At the r²SCAN level, Y2Ni2Al (Immm) (remark: metallic, and in good metals electrons carry most of the heat) shows a bulk modulus divided by modulus of rigidity of 2.59, a longitudinal acoustic velocity of 5.04 km s⁻¹, a shear wave velocity of 2.55 km s⁻¹, a Debye sound velocity v_D of 2.86 km s⁻¹, a Θ_D of 320 K and a theoretical minimum κ_L of 0.80 W m-1 K-1.

At the r²SCAN level, K2Sn(NH2)6 (R-3, #148) shows a bulk modulus divided by modulus of rigidity of 2.34, a longitudinal acoustic velocity of 3.22 km s⁻¹, a shear wave velocity of 1.68 km s⁻¹, a Debye sound velocity v_D of 1.88 km s⁻¹, a Θ_D of 252 K and a theoretical minimum κ_L of 0.74 W m-1 K-1.

At the r²SCAN level, Mg2AgAu2 (P4/mbm, #127) (remark: metallic, and in good metals electrons carry most of the heat) shows a bulk modulus divided by modulus of rigidity of 3.49, a longitudinal acoustic velocity of 3.39 km s⁻¹, a shear wave velocity of 1.54 km s⁻¹, a Debye sound velocity v_D of 1.74 km s⁻¹, a Θ_D of 196 K and a theoretical minimum κ_L of 0.52 W m-1 K-1.

According to r²SCAN, Mg2Rh3Sb (P-3m1, #164) (remark: metallic, and in good metals electrons carry most of the heat) has a bulk modulus divided by modulus of rigidity of 2.07, a longitudinal acoustic velocity of 5.42 km s⁻¹, a shear wave velocity of 2.94 km s⁻¹, a Debye sound velocity v_D of 3.28 km s⁻¹, a Θ_D of 394 K and a theoretical minimum κ_L of 1.0 W m-1 K-1.

At the r²SCAN level, Ca2Zn6Si3 (P-62m) (remark: metallic, and in good metals electrons carry most of the heat) shows a bulk modulus divided by modulus of rigidity of 1.49, a longitudinal acoustic velocity of 5.44 km s⁻¹, a shear wave velocity of 3.24 km s⁻¹, a Debye sound velocity v_D of 3.58 km s⁻¹, a Θ_D of 407 K and a theoretical minimum κ_L of 0.97 W m-1 K-1.

At the r²SCAN level, Rh2ZnAl (Pmma, #51) (remark: metallic, and in good metals electrons carry most of the heat) shows a bulk modulus divided by modulus of rigidity of 1.99, a longitudinal acoustic velocity of 6.04 km s⁻¹, a shear wave velocity of 3.31 km s⁻¹, a Debye sound velocity v_D of 3.70 km s⁻¹, a Θ_D of 465 K and a theoretical minimum κ_L of 1.3 W m-1 K-1.

At the r2SCAN+rVV10 level, KCeGeSe4 (P2_1, #4) shows a bulk modulus divided by modulus of rigidity of 1.71, a longitudinal acoustic velocity of 3.03 km s⁻¹, a shear wave velocity of 1.74 km s⁻¹, a Debye sound velocity v_D of 1.93 km s⁻¹, a Θ_D of 187 K and a theoretical minimum κ_L of 0.38 W m-1 K-1.

According to r²SCAN, CaMg2Au8 (C2/m) (remark: metallic, and in good metals electrons carry most of the heat) has a bulk modulus divided by modulus of rigidity of 3.64, a longitudinal acoustic velocity of 3.21 km s⁻¹, a shear wave velocity of 1.44 km s⁻¹, a Debye sound velocity v_D of 1.63 km s⁻¹, a Θ_D of 184 K and a theoretical minimum κ_L of 0.49 W m-1 K-1.

At the r²SCAN level, Bi2O2S (P-3m1) shows a bulk modulus divided by modulus of rigidity of 2.40, a longitudinal acoustic velocity of 4.36 km s⁻¹, a shear wave velocity of 2.26 km s⁻¹, a Debye sound velocity v_D of 2.52 km s⁻¹, a Θ_D of 284 K and a theoretical minimum κ_L of 0.71 W m-1 K-1.

At the r²SCAN level, Sc4O4S3 (Amm2, #38) shows a bulk modulus divided by modulus of rigidity of 2.35, a longitudinal acoustic velocity of 7.13 km s⁻¹, a shear wave velocity of 3.72 km s⁻¹, a Debye sound velocity v_D of 4.16 km s⁻¹, a Θ_D of 512 K and a theoretical minimum κ_L of 1.4 W m-1 K-1.

At the r²SCAN level, ordered Sr0.5Ca0.5Pd (Amm2, #38) (remark: metallic, and in good metals electrons carry most of the heat) shows a bulk modulus divided by modulus of rigidity of 2.19, a longitudinal acoustic velocity of 3.66 km s⁻¹, a shear wave velocity of 1.95 km s⁻¹, a Debye sound velocity v_D of 2.18 km s⁻¹, a Θ_D of 221 K and a theoretical minimum κ_L of 0.49 W m-1 K-1.

At the r²SCAN level, Mn6Ga2CN (Fm-3m, #225) (remark: metallic, and in good metals electrons carry most of the heat) shows a bulk modulus divided by modulus of rigidity of 1.59, a longitudinal acoustic velocity of 5.82 km s⁻¹, a shear wave velocity of 3.40 km s⁻¹, a Debye sound velocity v_D of 3.77 km s⁻¹, a Θ_D of 486 K and a theoretical minimum κ_L of 1.3 W m-1 K-1.

At the r²SCAN level, Zr2ON2 (P1, #1) shows a bulk modulus divided by modulus of rigidity of 2.13, a longitudinal acoustic velocity of 7.73 km s⁻¹, a shear wave velocity of 4.16 km s⁻¹, a Debye sound velocity v_D of 4.64 km s⁻¹, a Θ_D of 587 K and a theoretical minimum κ_L of 1.6 W m-1 K-1.

According to r²SCAN, MnPd2Pt8 (C2/m, #12) (remark: metallic, and in good metals electrons carry most of the heat) has a bulk modulus divided by modulus of rigidity of 3.28, a longitudinal acoustic velocity of 4.27 km s⁻¹, a shear wave velocity of 1.99 km s⁻¹, a Debye sound velocity v_D of 2.24 km s⁻¹, a Θ_D of 270 K and a theoretical minimum κ_L of 0.75 W m-1 K-1.

According to r2SCAN+rVV10, CuCrP2S6 (CCPS) (P2_1/c, #14) has a bulk modulus divided by modulus of rigidity of 1.68, a longitudinal acoustic velocity of 4.68 km s⁻¹, a shear wave velocity of 2.70 km s⁻¹, a Debye sound velocity v_D of 3.00 km s⁻¹, a Θ_D of 330 K and a theoretical minimum κ_L of 0.77 W m-1 K-1.

At the r²SCAN level, Y2Hf2Sn2N (I4/mmm, #139) (remark: metallic, and in good metals electrons carry most of the heat) shows a bulk modulus divided by modulus of rigidity of 1.97, a longitudinal acoustic velocity of 4.55 km s⁻¹, a shear wave velocity of 2.50 km s⁻¹, a Debye sound velocity v_D of 2.79 km s⁻¹, a Θ_D of 296 K and a theoretical minimum κ_L of 0.68 W m-1 K-1.

According to r²SCAN, Y2Ti4Al3N3 (C2/c, #15) (remark: metallic, and in good metals electrons carry most of the heat) has a bulk modulus divided by modulus of rigidity of 1.34, a longitudinal acoustic velocity of 7.79 km s⁻¹, a shear wave velocity of 4.76 km s⁻¹, a Debye sound velocity v_D of 5.26 km s⁻¹, a Θ_D of 637 K and a theoretical minimum κ_L of 1.6 W m-1 K-1.

At the r²SCAN level, CoNi15 (P4/mmm, #123) (remark: metallic, and in good metals electrons carry most of the heat) shows a bulk modulus divided by modulus of rigidity of 1.99, a longitudinal acoustic velocity of 6.26 km s⁻¹, a shear wave velocity of 3.43 km s⁻¹, a Debye sound velocity v_D of 3.83 km s⁻¹, a Θ_D of 519 K and a theoretical minimum κ_L of 1.5 W m-1 K-1.

At the r²SCAN level, YFeNiGe2 (I-4m2, #119) (remark: metallic, and in good metals electrons carry most of the heat) shows a bulk modulus divided by modulus of rigidity of 2.12, a longitudinal acoustic velocity of 5.18 km s⁻¹, a shear wave velocity of 2.79 km s⁻¹, a Debye sound velocity v_D of 3.11 km s⁻¹, a Θ_D of 366 K and a theoretical minimum κ_L of 0.93 W m-1 K-1.

According to r²SCAN, Y5Mg4In (P4/mmm) (remark: metallic, and in good metals electrons carry most of the heat) has a bulk modulus divided by modulus of rigidity of 1.57, a longitudinal acoustic velocity of 4.70 km s⁻¹, a shear wave velocity of 2.76 km s⁻¹, a Debye sound velocity v_D of 3.06 km s⁻¹, a Θ_D of 302 K and a theoretical minimum κ_L of 0.63 W m-1 K-1.

At the r2SCAN+rVV10 level, KAgS (Pnma) shows a bulk modulus divided by modulus of rigidity of 2.62, a longitudinal acoustic velocity of 2.78 km s⁻¹, a shear wave velocity of 1.40 km s⁻¹, a Debye sound velocity v_D of 1.57 km s⁻¹, a Θ_D of 150 K and a theoretical minimum κ_L of 0.32 W m-1 K-1.

According to r²SCAN, CrNiAl2 (P4/mmm) (remark: metallic, and in good metals electrons carry most of the heat) has a bulk modulus divided by modulus of rigidity of 1.61, a longitudinal acoustic velocity of 6.54 km s⁻¹, a shear wave velocity of 3.81 km s⁻¹, a Debye sound velocity v_D of 4.23 km s⁻¹, a Θ_D of 537 K and a theoretical minimum κ_L of 1.4 W m-1 K-1.

According to r²SCAN, Ba2MgAg3In4 (P-4m2, #115) (remark: metallic, and in good metals electrons carry most of the heat) has a bulk modulus divided by modulus of rigidity of 2.91, a longitudinal acoustic velocity of 3.18 km s⁻¹, a shear wave velocity of 1.54 km s⁻¹, a Debye sound velocity v_D of 1.74 km s⁻¹, a Θ_D of 171 K and a theoretical minimum κ_L of 0.38 W m-1 K-1.

At the r²SCAN level, Na4Al3Si3O12 (P-43n) shows a bulk modulus divided by modulus of rigidity of 1.02, a longitudinal acoustic velocity of 5.75 km s⁻¹, a shear wave velocity of 3.75 km s⁻¹, a Debye sound velocity v_D of 4.11 km s⁻¹, a Θ_D of 487 K and a theoretical minimum κ_L of 1.2 W m-1 K-1.

According to r²SCAN, CaMg2Au3 (P4/mmm, #123) (remark: metallic, and in good metals electrons carry most of the heat) has a bulk modulus divided by modulus of rigidity of 2.44, a longitudinal acoustic velocity of 3.51 km s⁻¹, a shear wave velocity of 1.81 km s⁻¹, a Debye sound velocity v_D of 2.02 km s⁻¹, a Θ_D of 224 K and a theoretical minimum κ_L of 0.55 W m-1 K-1.

At the r2SCAN+rVV10 level, Ag2MnSbSe4 (Pmn2_1, #31) (remark: metallic, and in good metals electrons carry most of the heat) shows a bulk modulus divided by modulus of rigidity of 7.13, a longitudinal acoustic velocity of 3.10 km s⁻¹, a shear wave velocity of 1.07 km s⁻¹, a Debye sound velocity v_D of 1.21 km s⁻¹, a Θ_D of 120 K and a theoretical minimum κ_L of 0.32 W m-1 K-1.

According to r²SCAN, BaTb2PdO5 (P4/mbm, #127) has a bulk modulus divided by modulus of rigidity of 2.11, a longitudinal acoustic velocity of 5.34 km s⁻¹, a shear wave velocity of 2.88 km s⁻¹, a Debye sound velocity v_D of 3.21 km s⁻¹, a Θ_D of 397 K and a theoretical minimum κ_L of 1.1 W m-1 K-1.

According to r2SCAN+rVV10, Fr2YbBr4 (I4/mmm, #139) has a bulk modulus divided by modulus of rigidity of 2.66, a longitudinal acoustic velocity of 2.28 km s⁻¹, a shear wave velocity of 1.14 km s⁻¹, a Debye sound velocity v_D of 1.28 km s⁻¹, a Θ_D of 110 K and a theoretical minimum κ_L of 0.21 W m-1 K-1.

According to r²SCAN, CaLa2Pd2 (P4/mbm, #127) (remark: metallic, and in good metals electrons carry most of the heat) has a bulk modulus divided by modulus of rigidity of 5.12, a longitudinal acoustic velocity of 3.27 km s⁻¹, a shear wave velocity of 1.29 km s⁻¹, a Debye sound velocity v_D of 1.46 km s⁻¹, a Θ_D of 145 K and a theoretical minimum κ_L of 0.36 W m-1 K-1.

According to r²SCAN, V4IrGaC2 (P-6m2, #187) (remark: metallic, and in good metals electrons carry most of the heat) has a bulk modulus divided by modulus of rigidity of 1.53, a longitudinal acoustic velocity of 7.09 km s⁻¹, a shear wave velocity of 4.20 km s⁻¹, a Debye sound velocity v_D of 4.65 km s⁻¹, a Θ_D of 612 K and a theoretical minimum κ_L of 1.7 W m-1 K-1.

At the r²SCAN level, MoFe4 (I4/m, #87) (remark: metallic, and in good metals electrons carry most of the heat) shows a bulk modulus divided by modulus of rigidity of 2.28, a longitudinal acoustic velocity of 6.04 km s⁻¹, a shear wave velocity of 3.18 km s⁻¹, a Debye sound velocity v_D of 3.55 km s⁻¹, a Θ_D of 458 K and a theoretical minimum κ_L of 1.3 W m-1 K-1.

According to r²SCAN, In4Sn3O12 (P1) has a bulk modulus divided by modulus of rigidity of 2.71, a longitudinal acoustic velocity of 6.11 km s⁻¹, a shear wave velocity of 3.04 km s⁻¹, a Debye sound velocity v_D of 3.41 km s⁻¹, a Θ_D of 442 K and a theoretical minimum κ_L of 1.3 W m-1 K-1.